crystal  space group  case  functional  remark  ionization energy [eV]
(010) Al2 Ga1 P1 Sb2 surface  Cm, monoclinic  8.4 Å thin film  hybrid DFT (HSE06)  -  5.4
B1 Se1  Fmm2, orthorhombic  ultrathin sheet, 1 layer thick  v2-sregTM  -  5.8
MoVPt2Se8  P2  sheet, 1 layer  DFT (r2SCAN)  doubtful  5.1
1T-HfSe2  P-3m1, trigonal  ultrathin sheet, 4L  PBE0@PBE  -  6.3